[DFT (r2SCAN)] Mo1 Ta6 [R-3], (10-11) facet, 8.2-Å-thick slab: surface energy = 2.97 J m⁻²
[r²SCAN+rVV10] N3 Sr2 V1 [C2/c], (001) facet, 12.2-Å-thick slab: theoretical E_g^dir = 2.003 eV
[DFT (r2SCAN)] B2 Yb1 [P6/mmm], C substituting for B, 1 in every 36 substituted (remark: doubtful): density of states within about 0.4 eV of the Fermi energy = 3.023 states/eV per atom
[DFT-PBEsol] Cd5 S4 Te2 Zn1 [P3m1], neutral vacancy on the Cd sublattice (site 4 of 5), pure-element reservoirs, 36-atom supercell: defect formation energy = 1.12 eV
[HISS] Ag2 Se1 Te2 [C2/m], (001) facet, 17.1-Å-thick slab: theoretical E_gap = 0.00 eV
[r²SCAN+rVV10] Os1 Si2 [Cmce], Ru substituting for Os (site 2 of 2), 1 in every 8 substituted (remark: doubtful: it includes the strain energy of another functional's geometry): ΔE_sub = -0.27 eV
[mBEEF] RbK5As2 [P3m1], (11-20) surface, 14.4 Å film: theoretical E_gap = 0.21 eV
[DFT-PBEsol] As1 Cs1 Mn1 [P4/nmm], Sb substituting for Mn, 1 in every 8 substituted: largest atomic spin magnetic moment = 3.521 μ_B
[hybrid DFT (HSE06)] Ba1 Ca1 Li2 P2 [P-3m1], neutral vacancy on the Ca sublattice, pure-element reservoirs, 54-atom supercell (remark: doubtful: it includes the strain energy of another functional's geometry): defect formation energy = 3.68 eV
[DFT-PBEsol] γ-CuI: theoretical maximum bandgap in the neighbourhood of the Fermi energy = 1.192 eV, theoretical E_gap (HOMO-LUMO) = 1.192 eV [measured: band gap = 3.06 eV (sphalerite, 298 K)]
[hybrid DFT (HSE06)] Al8 Co4 Cu3 Ir1 [Pmm2]: density of states within about 0.4 eV of the Fermi energy = 0.224 states/eV per atom, spin polarization around the Fermi energy = -2.49 %, largest atomic spin magnetic moment = 1.352 μ_B
[r²SCAN+D3(BJ)] Se2 Zr1 [P6_3mc], freestanding sheet, 2-layer stack: cleaving energy = 0.33 J m⁻²